Computed values

crystal; symmetry; case; functional; remark; substitution energy E_sub [eV]
Cd2 Hg1 Se2 Te1; P3m1; antimony at the tellurium position, sublattice concentration 1/4; HSE; doubtful: it includes the strain energy of another functional's geometry; 1.25
YNbSi; P4/nmm; Ta substituting for Nb, 1 in 8; r²SCAN+SOC; -; 0.12
YRu4P2; P42/mnm; Fe substituting for Ru, 1 in 16; vdW-DF2; doubtful: it includes the strain energy of another functional's geometry; -0.06
Ga1 Nb6 Ti1; Amm2; aluminum at the gallium position, sublattice concentration 1/4; r²SCAN; -; 0.10